Q: What does PBE give for TiW (Pm-3m) (uniaxially strained by +1.2% along [111]) (remark: without LO-TO splitting)?
A: The highest Γ-point phonon frequency is 239 cm⁻¹.

Task: estimate the PBE result for ZrV3O8 (P-4m2).
Answer: atomic volume 12 Å^3/atom

Task: estimate the PBEsol result for In3BSb2P2 (Cmm2) (at 3 GPa) (remark: doubtful).
Answer: density of states within about 0.2 eV of the Fermi energy 0.090 states/eV per atom

Task: estimate the rev-vdW-DF2 result for SnPbSeTe (P4/mmm) (uniaxially strained by +3% along [001]).
Answer: E_strained − E_unstrained 8.884 meV atom⁻¹ and applied uniaxial stress (σ > 0 for tension) 2.769 GPa

Task: estimate the PBEsol result for SnCSi2O8 (P3m1).
Answer: calculated band gap 2.7 eV

Q: What does PBEsol give for HfZrTiN3 (P3m1) (uniaxially strained by +2.4% along [11-20])?
A: The a-axis lattice constant is 3.145 Å, the c-axis lattice parameter is 7.579 Å, the mass per unit volume is 9.074 g/cm3, the mean nearest-neighbour distance is 2.183 Å, the minimum first-shell coordination distance d_min of N is 2.131 Å and the longest N–neighbour distance in the first coordination sphere is 2.299 Å.

Q: What does PET-OMat-S (machine-learned potential) give for NbCu (P63/mmc)?
A: The E_form is 0.6 eV per atom.

Q: What does PBE give for B2 AuZn (Pm-3m) (biaxially strained by +1% in the (001) plane)?
A: The mass per unit volume is 13.44 g/cm3, the mean nearest-neighbour distance is 2.762 Å, the minimum first-shell coordination distance d_min of Zn is 2.762 Å, the longest Zn–neighbour distance in the first coordination sphere is 2.762 Å and the ε_⊥ (normal to the (001) plane) is -2.027 %.